Task: estimate the r2SCAN meta-GGA result for a neutral Te-on-Ge antisite in Y8Ge3SbTe4 [R-3m] (32-atom cell, from the pure elements).
Answer: defect formation energy -0.9 eV

Task: estimate the PET-OMat-S (machine-learned potential) result for a neutral Al vacancy (site 1 of 7) in Al7P4As3 [Cm] (42-atom cell, from the pure elements).
Answer: defect formation energy 4.6 eV

Q: What does SevenNet-l3i5 (machine-learned potential) give for a neutral molybdenum-on-zirconium antisite defect (MoZr) (3-fold site) in MoZrCN [P3] (relative to the pure elements, supercell of 36 atoms)?
A: The defect formation energy is 1.0 eV.

Q: What does DFT-LDA give for a neutral chromium vacancy defect (VCr) in CrNa₂O₄ [I-42m] (relative to the pure elements, supercell of 28 atoms) (remark: doubtful: it includes the strain energy of another functional's geometry)?
A: The defect formation energy is 14.8 eV.

Task: estimate the r2SCAN meta-GGA result for a neutral Ga-on-Cu antisite in CuCd2GaTe4 [I-42m] (32-atom cell, from the pure elements) (remark: doubtful).
Answer: defect formation energy 1.3 eV

Task: estimate the optB88-vdW result for a neutral arsenic-on-lithium antisite defect (AsLi) in ZrCaLi₂As₄ [P4mm] (relative to the pure elements, supercell of 32 atoms) (remark: doubtful: it includes the strain energy of another functional's geometry).
Answer: defect formation energy 1.7 eV

Task: estimate the HSE06 hybrid DFT result for a neutral copper vacancy defect (VCu) (site 3 of 3) in GaCu₄Ca₂Si₃ [P-4m2] (relative to the pure elements, supercell of 30 atoms) (remark: doubtful: it includes the strain energy of another functional's geometry).
Answer: defect formation energy 0.9 eV

Q: What does DFT (PBEsol) give for a neutral carbon vacancy defect (VC) (next to 3 Mo and 3 Ta) in Mo₂NbTaC₂ [P3m1] (relative to the pure elements, supercell of 24 atoms)?
A: The defect formation energy is 2.6 eV.

Q: What does MS-B86bl give for a neutral Si-on-Mg antisite in MgNiSi [P4/nmm] (48-atom cell, from the pure elements) (remark: doubtful: it includes the strain energy of another functional's geometry)?
A: The defect formation energy is 0.9 eV.

Q: What does MACE-MPA-0 (machine-learned potential) give for neutral copper at an interstitial site (Cuᵢ) in AlGa₆PAs₆ [R3m] (relative to the pure elements, supercell of 42 atoms)?
A: The defect formation energy is 1.3 eV.

Task: estimate the PET-OMAD-S (machine-learned potential) result for a neutral magnesium vacancy defect (VMg) in InRh₂Mg [P4/mmm] (relative to the pure elements, supercell of 32 atoms).
Answer: defect formation energy 3.4 eV

Q: What does r2SCAN meta-GGA give for a neutral arsenic-on-thallium antisite defect (AsTl) (next to 1 Ag, 1 As, 6 Se and 2 Tl) in Tl₂AgAsSe₄ [P1] (relative to the pure elements, supercell of 32 atoms) (remark: doubtful: it includes the strain energy of another functional's geometry)?
A: The defect formation energy is 1.4 eV.

Q: What does DFT (PBEsol) give for a neutral zirconium-on-hafnium antisite defect (ZrHf) in ordered Hf₀.₇₅Zr₀.₂₅C [Pm-3m] (relative to the pure elements, supercell of 64 atoms)?
A: The defect formation energy is 0.1 eV.

Q: What does r2SCAN+rVV10 give for a neutral lead vacancy defect (VPb) (next to 1 S, 4 Se and 1 Te) in Pb₄S₂SeTe [Pm] (relative to the pure elements, supercell of 32 atoms)?
A: The defect formation energy is 2.4 eV.

Task: estimate the DFT (PBEsol) result for a neutral Al vacancy (site 4 of 4) in Ni3Al8 [C2/m] (33-atom cell, Al-rich).
Answer: defect formation energy 0.1 eV

Q: What does HSE06 hybrid DFT give for a neutral N interstitial in Ce5Fe2B6 [R-3m] (52-atom cell, from the pure elements) (remark: doubtful: it includes the strain energy of another functional's geometry)?
A: The defect formation energy is -2.7 eV.

Task: estimate the DFT-LDA result for a neutral silicon-on-indium antisite defect (SiIn) in a sheet of InSiS₃ (relative to the pure elements, supercell of 30 atoms) (remark: doubtful: it includes the strain energy of another functional's geometry).
Answer: defect formation energy 1.2 eV

Q: What does DFT (PBEsol) give for a neutral Cu interstitial in Au8CuIn2 [Immm] (33-atom cell, from the pure elements)?
A: The defect formation energy is 0.2 eV.

Q: What does N12 give for a neutral rhodium vacancy defect (VRh) (9-fold site) in Rh₁₂Ce₄Si [Im-3m] (relative to the pure elements, supercell of 34 atoms) (remark: doubtful: it includes the strain energy of another functional's geometry)?
A: The defect formation energy is 1.2 eV.

Q: What does DFT-LDA give for a neutral gallium vacancy defect (VGa) in ordered Sc₀.₅Ga₀.₅N [C2/m] (relative to the pure elements, supercell of 32 atoms) (remark: doubtful: it includes the strain energy of another functional's geometry)?
A: The defect formation energy is 5.2 eV.

Task: estimate the DFT (PBEsol) result for a neutral platinum-on-iron antisite defect (PtFe) (next to 8 Co) in Pt₂Co₇Fe₅ [C2/m] (relative to the pure elements, supercell of 28 atoms) (remark: doubtful: it relaxed to a cell whose proportions differ from the given one's by over 8%).
Answer: defect formation energy 0.6 eV

Q: What does r2SCAN+rVV10+SOC give for a neutral tellurium-on-sulfur antisite defect (TeS) (site 2 of 2) in Mo₃S₃SeTe₂ [Cm] (relative to the pure elements, supercell of 36 atoms) (remark: doubtful: it includes the strain energy of another functional's geometry)?
A: The defect formation energy is 1.4 eV.

Task: estimate the DFT (PBEsol) result for a neutral Sb interstitial in Ta2Ir2AlSb [Fdd2] (24-atom cell, from the pure elements).
Answer: defect formation energy 3.1 eV

Q: What does r2SCAN meta-GGA give for a neutral titanium vacancy defect (VTi) in Ti₂FeO₅ [P-1] (relative to the pure elements, supercell of 32 atoms) (remark: doubtful: two programs disagree under PBEsol)?
A: The defect formation energy is 6.3 eV.

Task: estimate the MACE-MPA-0+D3(BJ) (machine-learned potential) result for a neutral gallium-on-indium antisite defect (GaIn) (next to 3 As and 1 Sb) in Ga₃In₂AsSb₄ [Cm] (relative to the pure elements, supercell of 30 atoms).
Answer: defect formation energy 0.0 eV

Q: What does MS-PBEl give for neutral hydrogen at an interstitial site (Hᵢ) in MoSnTe₄ [P-6m2] (relative to the pure elements, supercell of 24 atoms) (remark: doubtful: it includes the strain energy of another functional's geometry)?
A: The defect formation energy is 0.8 eV.

Q: What does GAM give for a neutral silicon vacancy defect (VSi) (next to 4 Ge) in SnGeSi [I-4m2] (relative to the pure elements, supercell of 30 atoms) (remark: doubtful: it includes the strain energy of another functional's geometry)?
A: The defect formation energy is 1.8 eV.

Task: estimate the vdW-DF2 result for a neutral titanium vacancy defect (Va(Ti)) (site 3 of 4) in Al₂VTi₄C₃ [R3m] (relative to the pure elements, supercell of 40 atoms) (remark: doubtful: it includes the strain energy of another functional's geometry).
Answer: defect formation energy 3.6 eV

Q: What does r2SCAN meta-GGA give for a neutral native carbon interstitial (Cᵢ) in TiNb₂Ta₃C₆ [P1] (relative to the pure elements, supercell of 24 atoms)?
A: The defect formation energy is 5.3 eV.

Task: estimate the HSE06 hybrid DFT result for a neutral Ag vacancy (site 1 of 2) in Ba2Ag [P31m] (27-atom cell, Ba-rich) (remark: doubtful: it includes the strain energy of another functional's geometry).
Answer: defect formation energy 0.5 eV

Q: What does vdW-DF-C09 give for a neutral native potassium interstitial (Kᵢ) in ZnK₂Te₂ [C2/c] (relative to the pure elements, supercell of 30 atoms) (remark: doubtful: it includes the strain energy of another functional's geometry)?
A: The defect formation energy is 0.7 eV.

Q: What does r2SCAN meta-GGA give for a neutral lanthanum-on-nickel antisite defect (LaNi) (6-fold site) in Ni₈ZrLaB₂ [P6/mmm] (relative to the pure elements, supercell of 36 atoms)?
A: The defect formation energy is 1.4 eV.